Computed values

clean α-Al₂O₃(0001) slab, F atom (bonded to Si, and to Al of the surface; F-Si 1.74 Å, F-surface Al 1.84 Å) of intact adsorbed SiF4, 0.73 nm⁻² coverage; r2SCAN ΔSCF on r2SCAN+rVV10 geometries (remark: not checked against measurements; partly dissociated, with a bond stretched by over 18%; a bond of the surface opens); ΔBE(F 1s) vs. F bonded to Si in SiF₄(g) -1.83 eV; initial-state contribution to the F 1s core-level shift relative to F bonded to Si in gas-phase SiF₄ -0.24 eV; final-state contribution to the F 1s core-level shift relative to F bonded to Si in gas-phase SiF₄ -1.59 eV
α-cristobalite SiO₂(101) surface with 4.9 single silanol groups per nm², F atom (bonded to Ge; accepting an H bond from O; one of 3 alike) of intact adsorbed GeF4, 0.61 nm⁻² coverage; PBEsol ΔSCF on r2SCAN+rVV10 geometries (remark: not checked against measurements; at best metastable, as a reacted form is lower); ΔBE(F 1s) vs. F bonded to Ge in GeF₄(g) -1.76 eV
amorphous HfO₂ with 6.7 OH groups/nm², F atom (bonded to Cl; one of 2 alike) of intact adsorbed ClF3, 0.84 nm⁻² coverage; HSE06 ΔSCF on r2SCAN+rVV10 geometries (remark: not checked against measurements; one small patch, and a learned potential made the glass; at best metastable, as a reacted form is lower; less sure, as electrons probably drifted into a level that the hole pulls down); F 1s core-level shift relative to F bonded to Cl in gas-phase ClF₃ (heavy-atom neighbor at 1.61 Å) -6.35 eV